Simulation summary

At the r2SCAN level, monoclinic copper manganese oxide Cu₄Mn₇O₁₆ [C2/m] shows a ΔEf of -1.65 eV/atom. At the r²SCAN+D4 level, CPO2NF2 [I-4] shows a D_calc of 2.12 g/cc and a decomposition energy ΔEd (compound minus competing phases) of 102 meV atom⁻¹. At the r²SCAN+rVV10 level, monoclinic Zn(OH)₂·3H₂O [C2] shows an atomic volume of 7.0 Å3/atom. According to HSE06, tetragonal CuAlSiSe₄ [I-4] has a calculated band gap Eg of 2.14 eV. According to r²SCAN+rVV10, monoclinic potassium gold bromide KAuBr₂ [P2₁/c] has a shear elastic modulus of 4 GPa and a Young's modulus (Y) of 11 GPa. At the PBE level, Os5ZnB4 [P3m1] shows a D_calc of 15.59 g/cc, a decomposition energy ΔEd (compound minus competing phases) of 26 meV atom⁻¹, a cohesive energy of the solid of 6.98 eV/atom and a total density of states (TDOS) at EF of 0.28 per eV per atom. According to r2SCAN, La4C [Pm-3m] has a largest atomic magnetic moment of 0.49 μB, a magnetization of 0.14 T, a Fermi-level spin polarization magnitude of 11 % and an energy gain of the FM state over the most stable alternative spin configuration of 24 meV per magnetic atom. At the r2SCAN level, cubic TlB₂F₇ [Pa-3] shows a magnetic moment per atom of 0.00 μB/atom. At the HSE06 level, monoclinic sodium aurate [C2/c] shows a calculated smallest direct gap of 3.78 eV. At the PBE level, monoclinic sodium manganese sulfide Na₂Mn₂S₃ [P2₁/m] shows a ΔEf of -0.87 eV/atom. At the HSE06 level, ThSiO4 [I41/a] shows a calculated band gap Eg of 6.82 eV. According to r²SCAN+rVV10, orthorhombic barium bismuth copper selenide Ba₂BiCuSe₄ [Amm2] has an atomic volume of 29.1 Å3/atom.